Computed values

| Formula | Case | Theory | Remark | Result |
|---|---|---|---|---|
| a free-standing (101) film of 7 cation layers cut from non-polar orthorhombic (Pbcn) Hf0.5Zr0.5O2 | indexed on a 4.9 × 5.7 × 5.2 Å cell, Hf and Zr in alternate planes, bare | one-shot HSE06 on r²SCAN+rVV10 orbitals and geometries | this method missed its lab check; the k-mesh can miss a band edge | bulk-referenced ionization potential (average of the two surfaces) 7.82 eV |
| free-standing (100) slab of tetragonal (P42/nmc) ZrO2 with 8 cation layers | indexing cell 3.6 Å × 3.6 Å × 5.2 Å, HCl uptake of 1 per 37 Å² per side | r²SCAN+rVV10 | the same calculation in HSE06 missed its lab check; sensitive to the arrangement of H; the k-mesh can miss a band edge | bulk-referenced ionization potential (average of the two surfaces) 8.19 eV |
| free-standing (101) slab of tetragonal (P42/nmc) HfO2 with 6 cation layers | indexed on a 3.6 × 3.6 × 5.2 Å cell, bare, doped with 2 N for O and 1 O vacancy per 45 Å² cell, dopants in the outermost cation layer | r²SCAN+rVV10 | not checked against measurements; the doped film is only metastable; the k-mesh can miss a band edge | ionisation potential of the dopant-side surface 6.37 eV; ionisation energy of the far face 6.06 eV; electron affinity of the surface near the dopants 2.66 eV; electron affinity (EA) at the face farther from the dopants 2.36 eV; theoretical band gap E_g (counting any surface states) 3.71 eV |